Q: What does RPBE on r2SCAN+rVV10 geometries give for a w-Al0.67Sc0.33N(0001) capacitor (Al(111) electrodes, shorted, V = 0) (8 cation planes thick, ordered alloy with zigzag chains of the rarer cation, fcc Al strained to fit the film, abrupt single-domain model, with 1/3 F added for each outermost cation at its top interface, polarized away from the top interface) (remark: not checked against measurements; an electrode reconstructed; an electrode reconstructed in the reference capacitor; includes any change in the interface's reconstruction)?
A: The energy change from the stoichiometric interface (relative to F2 at 0 K, uncorrected) is -3.45 eV per F added.

Q: What does PBEsol on r2SCAN+rVV10 geometries give for a polar Pca2_1 Hf0.5Zr0.5O2(001) slab between the (110) faces of two tungsten electrodes shorted together (8 cation layers thick, ordered alloy, bcc W strained to match the film, abrupt interfaces, single domain, polarization relative to cubic fluorite, 1/2 extra F per outermost cation at the top interface, P pointing toward that interface) (remark: not checked against measurements; includes any change in the interface's reconstruction)?
A: The energy change from the stoichiometric interface (relative to F2 at 0 K, uncorrected) is -3.88 eV per F added.